Simulation summary

[r²SCAN+rVV10] slab model of the orthorhombic Pca21 Hf₀.₅Zr₀.₅O₂ (111) surface (free-standing, 5 cation layers), polar axis c, Hf and Zr in alternate planes, with 1 × (O added as a peroxide) on each face per 45 Å² cell (remark: not checked against measurements; includes the effect of the field from its faces' net charge): excess stress per face along the cell's 7.14 Å edge (positive if tensile) = 3.62 N/m, excess stress per face perpendicular to the cell's 7.14 Å edge (positive if tensile) = 3.88 N/m, magnitude of the shear excess stress per face along the cell's 7.14 Å edge = 0.54 N/m